Computed values

Calculations on Ni3O8 (R-3) with DFT (r2SCAN) yield a magnetisation with spins free to turn of 0.00 T and a lead of the lowest order, collinear or not, over parallel spins of 25 meV per magnetic atom.